Relaxed structures from a DFT study of Ge on Si's site at the C core of the basal 30° Shockley partial in SiC (P63mc)

They can include metastable forms and reference structures, such as a clean host or a free molecule. Learned potentials proposed many of the starting structures, and made any amorphous part.

The defect in the dipole's cell (C448GeSi447), relaxed in r2SCAN:
896
Lattice="19.1785 -20.1684 -0.681 18.2296 20.1684 0.7312 0 0 12.3107" pbc="T T T"
Si 11.867 0.262 0.047
Si 20.818 -2.199 0.133
C 15.398 -0.332 0.086
C 17.269 -17.957 0.192
Si 20.833 -17.332 0.195
C 20.886 -15.442 0.249
C 20.897 -5.353 0.242
Si 19.106 -4.729 0.229
C 19.053 -2.834 0.159
C 24.432 -2.799 0.185
Si 15.493 -2.221 0.193
Si 26.209 -2.137 0.197
C 15.552 -15.434 0.286
Si 19.112 -14.809 0.26
C 19.14 -12.913 0.291
C 24.5 -12.925 0.314
Si 15.585 -12.288 0.325
Si 20.925 -12.289 0.292
C 15.593 -10.404 0.325
C 20.932 -10.398 0.303
Si 17.369 -9.772 0.302
Si 22.714 -9.762 0.324
C 17.362 -7.88 0.285
C 22.706 -7.86 0.317
Si 15.583 -7.262 0.299
Si 20.919 -7.244 0.284
C 15.563 -5.377 0.272
Si 13.783 -4.758 0.311
Si 24.473 -4.695 0.278
C 13.744 -2.866 0.274
Si 10.25 -2.321 0.336
C 13.806 -12.903 0.364
C 10.257 -10.391 0.427
C 26.287 -10.4 0.383
Si 12.037 -9.775 0.376
C 12.033 -7.893 0.357
Si 10.253 -7.287 0.417
Si 26.285 -7.21 0.392
C 10.249 -5.415 0.421
C 26.281 -5.298 0.359
Si 28.07 -9.765 0.45
C 28.067 -7.854 0.477
Si 8.479 -4.786 0.496
Si 29.895 -4.698 0.543
C 8.485 -2.908 0.534
C 31.673 -5.35 0.597
C 29.94 -2.801 0.603
Si 4.997 -2.223 0.65
Si 8.657 0.235 0.579
C 3.219 -2.845 0.665
Si 31.753 -2.191 0.69
C 5.072 -0.328 0.748
C 31.88 -0.296 0.837
Si 3.323 0.312 0.777
Si 35.42 0.321 0.837
Si 30.142 0.345 0.91
C 8.807 2.096 0.925
C 3.423 2.203 0.873
Si 7.034 2.788 0.925
C 30.202 2.243 1.025
Si 33.739 2.846 0.961
C 7.089 4.686 0.996
Si 5.301 5.34 0.964
Si 7.11 7.865 1.039
Si 28.48 2.972 1.142
Si 10.702 5.311 1.117
Si 32.017 5.375 1.07
C 10.693 7.222 1.12
C 28.491 4.828 1.163
Si 26.71 5.421 1.241
C 26.709 7.298 1.232
Si 12.475 7.857 1.205
Si 28.488 7.904 1.173
C 12.466 9.757 1.216
Si 24.926 10.399 1.228
C 24.928 12.28 1.223
Si 12.473 12.924 1.248
C 24.999 2.253 1.316
C 12.498 4.683 1.26
C 23.183 4.753 1.322
Si 16.078 5.349 1.328
Si 21.405 5.372 1.343
C 16.053 7.246 1.284
C 21.384 7.264 1.31
Si 17.829 7.876 1.304
Si 23.154 7.896 1.284
C 17.818 9.765 1.292
C 23.15 9.776 1.266
Si 14.25 10.391 1.262
Si 19.597 10.399 1.292
C 14.254 12.292 1.282
C 19.603 12.292 1.299
Si 17.828 12.915 1.308
Si 23.158 12.908 1.27
C 17.852 14.805 1.339
C 23.173 14.79 1.301
Si 16.081 15.439 1.339
Si 21.409 15.43 1.337
Si 25.074 0.353 1.437
C 14.353 2.188 1.418
C 19.708 2.216 1.428
Si 12.541 2.783 1.352
Si 17.92 2.836 1.427
Si 23.224 2.865 1.372
C 17.867 4.726 1.359
C 16.132 17.334 1.4
Si 17.922 17.964 1.417
C 23.343 -0.297 1.527
Si 19.808 0.32 1.535
C 18.002 19.859 1.495
C 18.061 -0.322 1.575
Si 14.456 0.296 1.599
C 19.929 -17.959 1.72
Si 18.166 -17.329 1.739
C 16.395 -2.847 1.732
C 21.73 -2.822 1.695
Si 18.151 -2.21 1.686
Si 23.501 -2.181 1.689
C 12.668 -0.359 1.691
C 18.215 -15.439 1.793
Si 16.446 -14.805 1.824
Si 21.791 -14.815 1.797
C 21.818 -12.916 1.828
Si 18.251 -12.29 1.835
C 18.26 -10.402 1.84
Si 20.039 -9.767 1.839
C 14.695 -7.881 1.847
C 20.031 -7.872 1.825
Si 18.248 -7.253 1.817
C 18.226 -5.365 1.78
C 23.582 -5.334 1.819
Si 16.442 -4.74 1.793
Si 21.782 -4.717 1.775
C 27.207 -2.72 1.816
Si 12.83 -2.239 1.805
C 16.471 -12.913 1.855
Si 12.924 -12.275 1.914
Si 23.606 -12.293 1.851
C 12.928 -10.398 1.907
C 23.61 -10.395 1.869
Si 14.703 -9.772 1.867
Si 25.393 -9.758 1.914
C 25.388 -7.846 1.92
Si 12.914 -7.267 1.883
Si 23.597 -7.229 1.861
C 12.895 -5.381 1.867
Si 11.114 -4.76 1.944
Si 27.191 -4.653 1.904
Si 9.364 -9.775 1.975
C 9.362 -7.899 1.962
Si 7.589 -7.277 2.022
Si 28.966 -7.222 2.034
C 7.598 -5.402 2.045
C 11.068 -2.834 1.95
C 28.976 -5.317 2.051
Si 5.838 -4.751 2.105
Si 7.665 -2.26 2.118
Si 29.052 -2.159 2.144
Si 32.581 -4.721 2.16
C 5.875 -2.857 2.163
C 32.632 -2.825 2.228
Si 2.347 -2.209 2.216
C 7.826 -0.368 2.196
Si 34.431 -2.201 2.266
C 2.418 -0.314 2.293
Si 0.666 0.319 2.316
Si 6.024 0.287 2.276
Si 27.635 0.55 2.347
C 34.52 -0.306 2.365
Si 32.762 0.33 2.402
C 6.124 2.175 2.443
Si 4.342 2.82 2.429
C 29.274 -0.293 2.455
C 32.845 2.22 2.496
C 4.393 4.714 2.487
Ge 9.785 2.721 2.601
Si 31.092 2.862 2.566
C 9.791 4.713 2.627
C 31.125 4.75 2.615
Si 7.994 5.325 2.559
C 8.003 7.232 2.584
C 27.62 2.369 2.705
Si 29.37 5.419 2.694
C 29.377 7.296 2.704
Si 9.793 7.854 2.653
C 9.787 9.759 2.679
Si 11.57 10.395 2.746
Si 25.852 2.918 2.825
C 25.828 4.791 2.798
Si 13.396 5.33 2.801
Si 24.055 5.397 2.845
C 13.375 7.233 2.761
C 24.043 7.282 2.821
Si 15.155 7.866 2.811
Si 20.494 7.884 2.846
Si 25.818 7.903 2.777
C 15.145 9.76 2.807
C 20.486 9.77 2.83
C 25.815 9.777 2.759
Si 16.926 10.394 2.829
Si 22.262 10.402 2.809
C 11.57 12.302 2.772
C 16.932 12.291 2.842
C 22.267 12.29 2.811
Si 15.153 12.916 2.831
Si 20.495 12.914 2.839
C 11.679 2.115 2.904
C 22.357 2.23 2.93
C 15.192 4.713 2.868
C 20.528 4.736 2.894
Si 18.746 5.36 2.89
C 18.722 7.255 2.85
C 15.178 14.808 2.862
C 20.516 14.801 2.87
Si 18.749 15.436 2.888
C 18.794 17.33 2.945
C 26.055 -0.247 2.99
Si 22.447 0.335 3.047
C 17.041 2.205 2.976
Si 15.244 2.823 2.951
Si 20.578 2.847 2.953
C 15.406 -0.335 3.132
C 20.7 -0.311 3.093
Si 17.152 0.31 3.089
C 19.051 -2.834 3.239
Si 20.815 -2.199 3.213
C 17.269 -17.957 3.269
Si 20.834 -17.333 3.271
C 20.887 -15.442 3.326
Si 19.113 -14.809 3.337
C 15.564 -5.377 3.346
C 20.896 -5.353 3.321
Si 19.105 -4.729 3.308
C 13.744 -2.869 3.333
C 24.449 -2.787 3.262
Si 15.493 -2.224 3.258
Si 26.237 -2.117 3.28
Si 11.809 0.244 3.297
C 15.552 -15.434 3.363
C 13.806 -12.904 3.442
C 19.14 -12.913 3.368
C 24.499 -12.923 3.392
Si 15.585 -12.288 3.401
Si 20.925 -12.289 3.369
C 15.593 -10.404 3.4
C 20.932 -10.398 3.38
Si 17.369 -9.772 3.379
Si 22.714 -9.763 3.402
C 12.034 -7.893 3.434
C 17.363 -7.88 3.361
C 22.706 -7.862 3.396
Si 15.583 -7.262 3.376
Si 20.918 -7.244 3.362
C 26.283 -5.298 3.435
Si 13.784 -4.76 3.384
Si 24.479 -4.689 3.355
C 10.257 -10.39 3.505
C 26.287 -10.4 3.463
Si 12.037 -9.775 3.452
Si 28.071 -9.766 3.529
Si 10.253 -7.288 3.486
Si 26.285 -7.21 3.469
C 10.248 -5.417 3.492
C 28.067 -7.853 3.554
Si 8.476 -4.792 3.585
Si 29.894 -4.699 3.626
C 8.475 -2.918 3.647
Si 10.23 -2.317 3.597
C 31.672 -5.35 3.675
C 3.219 -2.845 3.737
C 29.936 -2.803 3.694
Si 4.999 -2.222 3.719
Si 31.748 -2.187 3.774
C 5.081 -0.327 3.792
Si 3.327 0.311 3.834
C 31.86 -0.293 3.933
Si 8.588 0.252 3.851
Si 35.422 0.321 3.915
C 3.425 2.202 3.948
Si 30.102 0.353 4.005
Si 7.027 2.802 4.029
Si 33.739 2.846 4.038
Si 5.298 5.343 4.043
C 8.784 2.117 4.135
C 30.205 2.241 4.109
C 7.081 4.696 4.074
Si 32.018 5.375 4.147
Si 7.109 7.865 4.119
C 10.221 -0.506 4.158
Si 28.475 2.928 4.229
C 28.486 4.803 4.245
Si 10.702 5.311 4.202
C 10.693 7.222 4.204
C 12.504 4.691 4.332
Si 26.712 5.415 4.319
C 26.71 7.295 4.309
Si 12.475 7.857 4.285
Si 28.487 7.907 4.251
C 12.466 9.756 4.294
C 23.15 9.776 4.343
Si 14.25 10.391 4.339
Si 24.927 10.399 4.305
C 24.929 12.281 4.3
Si 12.472 12.924 4.326
Si 23.158 12.908 4.345
C 24.999 2.262 4.39
Si 12.553 2.798 4.436
Si 23.225 2.866 4.447
C 17.865 4.725 4.437
C 23.182 4.754 4.399
Si 16.077 5.348 4.407
Si 21.405 5.373 4.42
C 16.052 7.245 4.362
C 21.384 7.265 4.387
Si 17.828 7.876 4.382
Si 23.154 7.897 4.361
C 17.818 9.765 4.37
Si 19.597 10.398 4.37
C 14.254 12.292 4.36
C 19.603 12.292 4.377
Si 17.828 12.915 4.386
C 17.853 14.804 4.417
C 23.174 14.791 4.373
Si 16.081 15.438 4.416
Si 21.41 15.431 4.412
Si 25.113 0.37 4.498
C 14.368 2.191 4.5
C 19.705 2.215 4.507
Si 17.918 2.835 4.506
C 16.132 17.333 4.477
Si 17.922 17.964 4.495
C 23.364 -0.288 4.587
Si 19.798 0.32 4.615
C 18.002 19.859 4.574
C 18.043 -0.32 4.656
Si 14.541 0.296 4.665
C 19.932 -17.96 4.797
Si 18.166 -17.33 4.816
C 16.384 -2.843 4.811
C 21.735 -2.819 4.77
Si 18.144 -2.209 4.765
Si 23.506 -2.173 4.762
C 12.853 -0.373 4.755
C 18.215 -15.44 4.871
Si 16.446 -14.805 4.902
Si 21.788 -14.811 4.876
C 16.47 -12.912 4.933
C 21.816 -12.913 4.907
Si 18.251 -12.29 4.912
Si 23.605 -12.293 4.929
C 18.259 -10.402 4.918
C 23.61 -10.396 4.947
Si 14.708 -9.777 4.945
Si 20.038 -9.768 4.916
C 14.706 -7.894 4.925
C 20.03 -7.872 4.903
Si 18.246 -7.253 4.895
Si 23.598 -7.229 4.937
C 12.928 -5.42 4.945
C 18.223 -5.364 4.859
C 23.583 -5.334 4.894
Si 16.437 -4.738 4.871
Si 21.785 -4.716 4.852
C 27.198 -2.73 4.897
Si 12.876 -2.265 4.883
Si 12.924 -12.274 4.991
C 12.929 -10.397 4.984
Si 25.393 -9.758 4.992
C 9.365 -7.892 5.04
C 25.388 -7.846 4.998
Si 12.931 -7.287 4.961
Si 11.154 -4.839 5.018
Si 27.189 -4.657 4.982
C 11.168 -3.01 5.02
Si 9.366 -9.771 5.053
Si 7.588 -7.279 5.101
Si 28.965 -7.224 5.112
C 7.59 -5.407 5.125
C 28.973 -5.321 5.13
Si 5.827 -4.758 5.183
Si 32.583 -4.723 5.237
C 5.841 -2.873 5.243
Si 7.6 -2.257 5.201
Si 29.023 -2.147 5.223
C 32.637 -2.827 5.303
Si 2.353 -2.209 5.293
Si 34.433 -2.201 5.343
C 7.61 -0.367 5.301
C 2.436 -0.314 5.369
C 34.527 -0.306 5.44
Si 0.674 0.317 5.393
Si 5.926 0.3 5.37
C 29.162 -0.262 5.516
Si 32.774 0.331 5.471
C 6.093 2.187 5.528
Si 4.328 2.831 5.511
C 32.848 2.221 5.573
Si 31.096 2.864 5.64
C 4.386 4.721 5.566
Si 8.002 5.311 5.636
Si 9.796 2.737 5.696
C 9.797 4.652 5.702
C 31.127 4.752 5.691
C 8.008 7.224 5.662
Si 9.793 7.853 5.732
C 27.591 2.373 5.778
Si 29.372 5.421 5.763
C 13.375 7.231 5.84
C 29.378 7.297 5.778
C 9.787 9.758 5.758
C 25.816 9.779 5.836
Si 11.57 10.394 5.824
C 10.245 -0.516 5.9
Si 25.838 2.929 5.9
C 15.191 4.713 5.95
C 25.822 4.798 5.878
Si 13.395 5.328 5.882
Si 24.051 5.4 5.923
C 18.722 7.255 5.928
C 24.042 7.284 5.898
Si 15.155 7.866 5.889
Si 20.494 7.884 5.924
Si 25.818 7.904 5.854
C 15.144 9.759 5.884
C 20.487 9.77 5.907
Si 16.926 10.394 5.907
Si 22.263 10.402 5.887
C 11.569 12.301 5.85
C 16.932 12.291 5.92
C 22.269 12.291 5.888
Si 15.153 12.915 5.908
Si 20.496 12.915 5.916
C 15.179 14.807 5.94
C 20.518 14.802 5.947
C 25.948 -0.284 6.047
C 11.639 2.153 5.958
C 22.361 2.23 6.007
Si 15.241 2.823 6.034
Si 20.58 2.847 6.03
C 20.529 4.736 5.971
Si 18.747 5.361 5.968
Si 18.75 15.436 5.965
C 18.797 17.331 6.023
Si 22.458 0.335 6.114
Si 27.59 0.554 6.141
C 17.039 2.206 6.059
C 15.398 -0.331 6.244
C 20.708 -0.311 6.166
Si 11.87 0.263 6.202
Si 17.148 0.311 6.188
C 17.268 -17.957 6.347
C 19.053 -2.834 6.314
C 24.432 -2.799 6.34
Si 15.493 -2.22 6.349
Si 20.818 -2.199 6.289
Si 20.832 -17.332 6.351
C 15.552 -15.434 6.441
C 20.886 -15.442 6.404
Si 19.112 -14.809 6.415
C 19.14 -12.913 6.446
Si 20.925 -12.289 6.447
C 17.362 -7.879 6.44
Si 20.919 -7.244 6.439
C 15.563 -5.376 6.427
C 20.897 -5.353 6.398
Si 19.106 -4.729 6.385
Si 24.473 -4.695 6.434
C 13.744 -2.865 6.432
Si 26.209 -2.136 6.352
C 13.806 -12.904 6.52
C 24.501 -12.926 6.469
Si 15.585 -12.288 6.48
C 15.593 -10.404 6.481
C 20.932 -10.398 6.458
C 26.288 -10.402 6.54
Si 12.037 -9.775 6.531
Si 17.369 -9.772 6.458
Si 22.714 -9.762 6.479
C 12.033 -7.893 6.512
C 22.706 -7.86 6.473
Si 15.583 -7.261 6.454
Si 26.285 -7.21 6.548
C 26.281 -5.298 6.514
Si 13.783 -4.757 6.468
Si 10.25 -2.32 6.492
C 10.257 -10.391 6.583
Si 28.07 -9.766 6.607
C 28.066 -7.854 6.633
Si 10.253 -7.287 6.573
C 10.25 -5.415 6.577
Si 8.479 -4.787 6.651
Si 29.895 -4.698 6.699
C 8.487 -2.91 6.691
Si 8.665 0.246 6.747
C 31.673 -5.35 6.752
C 3.218 -2.846 6.821
C 29.94 -2.801 6.759
Si 4.996 -2.223 6.806
Si 31.753 -2.191 6.845
C 5.07 -0.329 6.904
Si 3.322 0.312 6.932
C 31.88 -0.296 6.992
Si 35.42 0.321 6.993
C 3.42 2.202 7.029
Si 30.142 0.345 7.065
Si 7.048 2.787 7.094
Si 33.739 2.845 7.116
Si 5.302 5.338 7.12
C 8.846 2.113 7.15
C 30.202 2.243 7.181
C 7.089 4.685 7.151
Si 32.017 5.375 7.225
Si 7.111 7.861 7.196
Si 28.48 2.972 7.297
C 28.491 4.828 7.319
Si 10.698 5.297 7.278
C 10.69 7.213 7.279
Si 28.488 7.904 7.328
C 12.498 4.684 7.415
Si 26.71 5.421 7.396
C 16.053 7.246 7.44
C 26.709 7.298 7.387
Si 12.473 7.854 7.362
Si 23.154 7.896 7.44
C 12.465 9.754 7.372
C 17.818 9.765 7.448
C 23.15 9.776 7.421
Si 14.249 10.39 7.417
Si 19.597 10.399 7.448
Si 24.926 10.398 7.383
C 14.253 12.291 7.437
C 24.928 12.279 7.378
Si 12.472 12.924 7.404
Si 23.158 12.907 7.425
C 24.999 2.253 7.471
Si 12.525 2.786 7.512
Si 23.224 2.865 7.527
C 17.867 4.726 7.514
C 23.183 4.753 7.478
Si 16.078 5.35 7.484
Si 21.405 5.373 7.498
C 21.384 7.264 7.465
Si 17.829 7.876 7.46
C 19.603 12.292 7.455
Si 17.828 12.915 7.464
C 17.852 14.805 7.494
C 23.173 14.79 7.456
Si 16.081 15.438 7.494
Si 21.409 15.43 7.492
Si 25.074 0.353 7.592
C 14.342 2.189 7.579
C 19.708 2.216 7.584
Si 17.92 2.837 7.584
C 16.132 17.334 7.555
Si 17.921 17.964 7.572
C 18.061 -0.322 7.731
C 23.343 -0.297 7.682
Si 19.808 0.32 7.691
C 18.001 19.859 7.65
Si 18.151 -2.21 7.842
Si 23.501 -2.181 7.845
Si 14.454 0.298 7.757
C 19.928 -17.959 7.875
Si 18.165 -17.329 7.894
C 18.214 -15.439 7.949
C 18.226 -5.365 7.936
Si 16.442 -4.74 7.948
Si 21.782 -4.717 7.931
C 16.395 -2.847 7.888
C 21.73 -2.822 7.85
C 12.664 -0.353 7.85
Si 16.446 -14.805 7.979
Si 21.791 -14.815 7.953
C 16.471 -12.913 8.01
C 21.818 -12.916 7.984
Si 18.251 -12.29 7.99
Si 23.606 -12.293 8.006
C 18.26 -10.402 7.995
C 23.609 -10.396 8.024
Si 14.703 -9.772 8.022
Si 20.039 -9.767 7.994
C 14.695 -7.881 8.002
C 20.031 -7.872 7.98
Si 12.914 -7.267 8.039
Si 18.248 -7.253 7.972
Si 23.597 -7.229 8.016
C 12.895 -5.381 8.023
C 23.582 -5.334 7.975
C 27.207 -2.72 7.971
Si 12.829 -2.235 7.963
Si 12.924 -12.275 8.069
C 12.928 -10.398 8.062
Si 9.364 -9.775 8.13
Si 25.393 -9.759 8.069
C 9.362 -7.9 8.117
C 25.388 -7.847 8.075
Si 11.114 -4.76 8.099
Si 27.191 -4.653 8.059
C 11.068 -2.833 8.106
Si 7.589 -7.278 8.177
Si 28.966 -7.223 8.189
C 7.597 -5.403 8.2
C 28.976 -5.317 8.206
Si 5.838 -4.752 8.26
Si 32.581 -4.722 8.315
C 5.875 -2.858 8.318
Si 7.664 -2.262 8.272
Si 29.052 -2.159 8.299
C 7.824 -0.37 8.349
C 32.632 -2.825 8.383
Si 2.346 -2.209 8.371
Si 34.431 -2.201 8.422
C 2.417 -0.314 8.448
Si 6.022 0.286 8.431
C 34.52 -0.306 8.521
Si 0.665 0.319 8.471
Si 27.636 0.55 8.503
C 29.274 -0.292 8.61
Si 32.762 0.33 8.557
C 6.121 2.174 8.598
Si 4.34 2.819 8.584
C 4.393 4.713 8.643
C 32.845 2.22 8.651
Si 31.092 2.862 8.721
Si 8 5.309 8.714
C 8.008 7.222 8.74
Si 9.779 2.726 8.771
C 9.791 4.646 8.78
C 31.125 4.751 8.77
Si 29.37 5.419 8.85
Si 9.793 7.85 8.808
C 9.787 9.756 8.835
C 27.62 2.369 8.86
C 13.376 7.231 8.916
C 29.377 7.296 8.859
Si 25.818 7.903 8.932
C 25.815 9.777 8.914
Si 11.569 10.393 8.901
C 11.569 12.301 8.928
Si 25.852 2.918 8.98
C 15.192 4.713 9.024
C 20.528 4.736 9.049
C 25.828 4.791 8.953
Si 13.396 5.329 8.956
Si 18.747 5.361 9.046
Si 24.055 5.397 9
C 18.722 7.255 9.006
C 24.043 7.282 8.976
Si 15.155 7.866 8.966
Si 20.494 7.884 9.001
C 15.144 9.759 8.962
C 20.486 9.77 8.985
Si 16.926 10.394 8.984
Si 22.262 10.402 8.965
C 16.932 12.291 8.998
C 22.267 12.29 8.966
Si 15.153 12.916 8.986
Si 20.495 12.914 8.994
C 15.178 14.808 9.017
C 20.516 14.801 9.025
Si 18.749 15.435 9.043
C 26.055 -0.247 9.146
C 11.607 2.135 9.053
C 17.039 2.205 9.131
C 22.358 2.23 9.086
Si 15.24 2.823 9.106
Si 20.579 2.847 9.108
C 18.794 17.329 9.101
C 20.701 -0.311 9.248
Si 17.151 0.31 9.245
Si 22.447 0.335 9.202
C 15.405 -0.335 9.288
C 17.269 -17.956 9.424
Si 20.832 -17.333 9.425
C 19.051 -2.834 9.395
C 24.449 -2.786 9.417
Si 15.493 -2.223 9.414
Si 20.816 -2.199 9.369
Si 26.237 -2.117 9.436
C 15.552 -15.434 9.518
C 20.886 -15.442 9.481
Si 19.112 -14.809 9.492
C 19.14 -12.913 9.524
C 24.499 -12.923 9.547
Si 20.925 -12.289 9.524
C 20.932 -10.398 9.535
Si 17.369 -9.772 9.535
C 17.363 -7.88 9.516
Si 15.583 -7.262 9.532
Si 20.918 -7.244 9.518
C 15.564 -5.377 9.502
C 20.896 -5.353 9.477
Si 13.784 -4.759 9.539
Si 19.105 -4.729 9.464
Si 24.479 -4.689 9.511
C 13.744 -2.868 9.488
Si 11.792 0.253 9.451
C 13.806 -12.904 9.597
Si 15.585 -12.288 9.556
C 15.593 -10.404 9.555
C 26.288 -10.402 9.617
Si 12.037 -9.775 9.607
Si 22.713 -9.763 9.557
C 12.034 -7.894 9.589
C 22.705 -7.862 9.551
Si 10.253 -7.288 9.641
Si 26.285 -7.21 9.624
C 10.248 -5.418 9.647
C 26.283 -5.298 9.59
C 10.257 -10.39 9.661
Si 28.07 -9.766 9.683
C 28.067 -7.854 9.709
Si 8.476 -4.793 9.739
C 31.672 -5.35 9.83
Si 29.894 -4.699 9.781
C 8.474 -2.92 9.8
C 29.936 -2.803 9.849
Si 10.229 -2.319 9.752
C 3.219 -2.845 9.892
Si 4.997 -2.223 9.874
Si 31.748 -2.187 9.93
C 5.078 -0.328 9.945
Si 3.325 0.311 9.988
Si 8.592 0.26 9.992
C 31.86 -0.293 10.088
Si 35.422 0.321 10.071
C 3.422 2.201 10.101
Si 30.102 0.353 10.161
C 8.809 2.137 10.23
Si 7.032 2.802 10.174
Si 33.739 2.846 10.194
C 7.081 4.695 10.23
Si 5.298 5.343 10.198
C 10.217 -0.509 10.314
C 30.205 2.241 10.265
Si 32.018 5.375 10.302
Si 7.111 7.861 10.273
Si 28.475 2.928 10.384
C 28.486 4.803 10.4
Si 10.7 5.298 10.352
C 10.691 7.213 10.355
Si 12.473 7.853 10.439
Si 28.487 7.906 10.406
C 12.465 9.754 10.449
C 24.999 2.262 10.545
C 12.503 4.688 10.486
Si 26.712 5.415 10.474
C 16.053 7.245 10.517
C 21.384 7.265 10.542
C 26.71 7.295 10.465
Si 17.828 7.876 10.538
Si 23.154 7.896 10.517
C 17.818 9.765 10.525
C 23.15 9.776 10.498
Si 14.249 10.39 10.495
Si 19.597 10.398 10.525
Si 24.927 10.399 10.46
C 14.253 12.291 10.515
C 19.603 12.292 10.533
C 24.929 12.281 10.455
Si 12.472 12.924 10.481
Si 17.828 12.915 10.542
Si 23.158 12.908 10.5
C 23.173 14.791 10.528
Si 12.537 2.795 10.583
Si 23.225 2.866 10.602
C 17.865 4.725 10.592
C 23.182 4.754 10.555
Si 16.077 5.348 10.561
Si 21.405 5.373 10.575
C 17.853 14.804 10.573
Si 16.081 15.438 10.572
Si 21.409 15.43 10.567
C 16.132 17.333 10.633
C 23.364 -0.288 10.742
Si 25.114 0.37 10.653
C 14.358 2.19 10.651
C 19.706 2.215 10.662
Si 17.918 2.835 10.66
Si 17.922 17.964 10.65
C 18.002 19.859 10.73
C 18.043 -0.321 10.811
Si 14.537 0.296 10.818
Si 19.798 0.319 10.77
C 21.735 -2.82 10.925
Si 18.144 -2.21 10.92
Si 23.506 -2.173 10.917
C 12.847 -0.368 10.906
C 19.932 -17.96 10.953
Si 18.166 -17.33 10.972
C 18.215 -15.44 11.027
Si 21.788 -14.811 11.031
Si 18.246 -7.253 11.05
C 18.223 -5.364 11.014
C 23.583 -5.334 11.049
Si 16.437 -4.738 11.026
Si 21.785 -4.716 11.007
C 16.384 -2.844 10.966
Si 12.874 -2.263 11.036
Si 16.446 -14.805 11.057
C 16.47 -12.912 11.088
C 21.816 -12.913 11.062
Si 12.924 -12.274 11.146
Si 18.251 -12.29 11.068
Si 23.605 -12.293 11.084
C 12.929 -10.397 11.14
C 18.259 -10.402 11.073
C 23.61 -10.395 11.102
Si 14.708 -9.777 11.1
Si 20.038 -9.768 11.072
Si 25.393 -9.758 11.146
C 14.706 -7.894 11.08
C 20.03 -7.872 11.058
Si 12.931 -7.288 11.116
Si 23.598 -7.229 11.092
C 12.928 -5.42 11.099
Si 27.189 -4.657 11.137
C 27.198 -2.73 11.052
Si 9.366 -9.771 11.208
C 9.365 -7.892 11.196
C 25.388 -7.846 11.152
Si 11.154 -4.84 11.173
C 11.168 -3.01 11.175
Si 7.588 -7.279 11.256
Si 28.965 -7.224 11.267
C 7.589 -5.407 11.28
C 28.973 -5.32 11.285
Si 5.827 -4.758 11.338
Si 32.583 -4.723 11.392
C 5.841 -2.872 11.397
Si 7.599 -2.256 11.351
Si 2.354 -2.209 11.448
Si 29.023 -2.147 11.378
C 7.608 -0.365 11.443
C 32.637 -2.827 11.458
Si 34.433 -2.201 11.498
C 2.436 -0.314 11.525
Si 0.674 0.317 11.548
Si 5.924 0.301 11.52
C 34.527 -0.306 11.596
Si 32.774 0.331 11.626
C 29.162 -0.262 11.671
C 6.09 2.188 11.672
C 32.848 2.221 11.728
Si 4.326 2.832 11.661
C 4.386 4.721 11.72
Si 9.795 2.738 11.823
Si 31.096 2.864 11.796
C 31.127 4.752 11.847
Si 8.002 5.311 11.791
C 8.008 7.224 11.818
C 27.591 2.373 11.934
C 9.796 4.653 11.858
Si 29.372 5.421 11.919
C 29.378 7.297 11.933
Si 9.793 7.853 11.884
C 9.787 9.758 11.912
C 25.822 4.798 12.033
Si 13.395 5.325 12.037
C 13.375 7.229 11.995
Si 15.155 7.865 12.044
Si 25.818 7.904 12.009
C 15.144 9.759 12.04
C 25.816 9.779 11.991
Si 11.57 10.394 11.978
Si 22.263 10.402 12.042
C 11.569 12.301 12.005
C 22.269 12.291 12.044
C 10.242 -0.519 12.054
C 11.636 2.152 12.115
Si 25.838 2.929 12.055
C 15.191 4.712 12.104
C 20.529 4.736 12.126
Si 18.747 5.36 12.123
Si 24.051 5.4 12.078
C 18.722 7.255 12.083
C 24.042 7.284 12.054
Si 20.494 7.884 12.079
C 20.487 9.77 12.063
Si 16.926 10.394 12.062
C 16.932 12.291 12.075
Si 15.153 12.915 12.063
Si 20.496 12.915 12.072
C 15.179 14.807 12.095
C 20.518 14.802 12.103
Si 18.75 15.436 12.121
C 25.948 -0.284 12.202
C 17.04 2.205 12.211
C 22.361 2.23 12.163
Si 15.242 2.822 12.184
Si 20.58 2.847 12.185
C 18.797 17.331 12.179
C 20.708 -0.311 12.321
Si 17.148 0.31 12.341
Si 22.458 0.335 12.269
Si 27.59 0.554 12.297
